formula & case & theory & remark & result \\
\hline
wurtzite-structured AlN(0001) thin film with ruthenium (0001) top and bottom electrodes shorted together & 8 cation planes thick, hcp Ru strained to fit the film, abrupt single-domain model, with 2/3 N added for each outermost cation at its top interface, polarized toward the top interface, at the interface that the polarization points toward & r2SCAN+rVV10 & not checked against measurements & number of contacts from film N to electrode Ru, normalized by interface area 24.0 per nm²; shortest distance from a film nitrogen atom to an electrode ruthenium atom 1.94 Å; average length of interfacial contacts between N atoms of the film and Ru atoms of the electrode 1.99 Å; number of contacts from film Al to electrode Ru, normalized by interface area 8.0 per nm²; shortest distance from a film aluminum atom to an electrode ruthenium atom 2.87 Å; average length of interfacial contacts between Al atoms of the film and Ru atoms of the electrode 3.03 Å \\
Ru/o-ZrO2/Ru stack in short circuit ((111)-oriented Pca2_1 film, (0001)-oriented metal) & 6 cation planes thick, hcp Ru strained to fit the film, abrupt single-domain model, polarization counted from cubic fluorite, with 1/2 O removed and 1/2 N added for each outermost cation at its top interface, polarized away from the top interface, at the interface that the polarization points away from & r2SCAN+rVV10 & not checked against measurements & number of contacts from film N to electrode Ru, normalized by interface area 13.1 per nm²; shortest distance from a film nitrogen atom to an electrode ruthenium atom 2.02 Å; average length of interfacial contacts between N atoms of the film and Ru atoms of the electrode 2.07 Å; number of contacts from film O to electrode Ru, normalized by interface area 4.4 per nm²; shortest distance from a film oxygen atom to an electrode ruthenium atom 2.16 Å; average length of interfacial contacts between O atoms of the film and Ru atoms of the electrode 2.22 Å \\